We ran isotropic Eliashberg theory in r2SCAN on BaC (C2/m) and found that its superconducting critical temperature T_c from the isotropic Eliashberg equations is 0.0 K.
We ran r2SCAN+rVV10 on the (100) surface plane of POBr (P212121) and found that its surface energy σ is 0.12 J/m2.
When Cu2SeS (R3m) is calculated with r2SCAN+rVV10, the net transport spin polarization along the majority-spin direction is 0.00 %, the RMS Fermi velocity v_F,rms is 4.61 10⁵ m/s, the minimum plasma frequency over all directions is 1.89 eV, the resistivity–mean free path product is 17.3 10⁻¹⁶ Ω m², the resistivity–mean free path product along the most favorable axis is 12.8 10⁻¹⁶ Ω m² and the (ρλ)_max (worst axis) is 58.0 10⁻¹⁶ Ω m².
When Ca5Fe2N4 (P4/ncc) is calculated with DFT (r2SCAN), the cell volume per atom is 18.2 A^3/atom.
When SrCo2Al9 (I41/amd) is calculated with DFT (r2SCAN), the cell volume per atom is 16.1 A^3/atom.
We ran DFT (r2SCAN) on Hf4Al3SiC7 (P3m1) and found that its density is 8.52 g/cc, its cohesive energy is 6.92 eV/atom and its density of states at the Fermi level is 0.077 per eV per atom.
When hexagonal Bi2Ge2Te5 (P-3m1) is calculated with r2SCAN+rVV10, the shear modulus is 24 GPa and the Young's modulus (Y) is 59 GPa.
When barium hexafluoronickelate(IV) (R-3m) is calculated with DFT (r2SCAN), the cell volume per atom is 13.5 A^3/atom.
When niobium monosulfide (P-6m2) is calculated with DFT (r2SCAN), the density is 6.64 g/cc, the E_compound − E_competing phases is 83 meV atom⁻¹ and the density of states at the Fermi level is 0.63 per eV per atom.
When Li2H (Pbcn) is calculated with r2SCAN+rVV10, the E_f is -0.18 eV/atom.
We ran DFT (r2SCAN) on LaPt3B (P4mm) and found that its net spin moment is 0.00 Bohr magnetons per atom.
When Na2LiP7 (P-1) (temperature: 300) is calculated with DFT (r2SCAN), the κ_L,c(300 K) from DFT (r2SCAN) + phonon BTE is 0.51 W m⁻¹ K⁻¹.
In the lab, RbO2 (I4/mmm) shows a density of 3.05 g/cm³. We ran HSE06+D3 on rubidium superoxide (Immm) and found that its calculated smallest direct band-gap energy E_g,dir is 2.67 eV and its density is 3.36 g/cc.
We ran hybrid DFT (HSE06) on Cd4SbP3 (Pc) and found that its calculated smallest direct band-gap energy E_g,dir is 1.10 eV.
When Be2Ge5N8 (C2/m) is calculated with DFT (r2SCAN), the compression modulus is 170 GPa.
We ran r2SCAN+rVV10 on CsInSb3As (P1) and found that its cell volume per atom is 37.9 A^3/atom.